α-lithium nitride, (0001) plane strained biaxially by -2%; r2SCAN (remark: without LO-TO splitting); highest-frequency Γ mode without LO–TO splitting: 673 cm^-1